the reactant complex of the gas-phase reaction Hf(CH3O)(MeCp)2(CH3) + HOSiH2OSiH2OH → Hf(OSiH2OSiH2OH)(MeCp)2(CH3) + CH3OH (singlet; second reactant: a molecular model of a pair of neighbouring silanols; surface modeled: silica) was studied in ωB97X-D3(BJ), where its entropy at 298 K and 1 bar relative to the separated reactants equals -209.5 J/(mol K) and its total Hirshfeld charge on the first reactant's atoms equals 0.19 e.
Within DFT-LDA, Be/O co-substituted wurtzite GaN (8.33% of cation sites Be, 8.33% of anion sites O) (fully relaxed, single Ga44Be4N44O4 SQS) (remark: not checked against measurements) is found to have a longitudinal sound speed along c at open circuit of 8.16 km/s.
Within B2GP-PLYP-D3(BJ)//ωB97X-D3(BJ), the gas-phase dissociative ionization e⁻ + Ta(NEt)H3 → TaH3 + NEt⁺ (rearranged) + 2 e⁻ (remark: not checked against measurements) is found to have a thermochemical threshold energy at 0 K of 13.78 eV.
Within r²SCAN+rVV10//rev-vdW-DF2, Al(CH3)F(ads) → Al(CH3)(ads) + F(ads) on CoAl(110) with mixed Al/Co termination (remark: this method puts whole depositions too far uphill; the slab's lower magnetic state isn't used) is found to have a reaction energy (each species adsorbed separately) of 0.39 eV.